Computed values

- TlAg(CN)2 (P4/mmm): r2SCAN magnetic moment 0.0 μB per atom
- Bi1 La1 Se3 (Pnma): PBE magnetic moment 0.0 μB per atom
- CsInSnS4 (P-1): PBE magnetic moment 0.0 μB per atom
- D019 Sc3In: PBE magnetic moment 0.4 μB per atom; vs observed: saturation moment per atom 0.045 μB (hexagonal)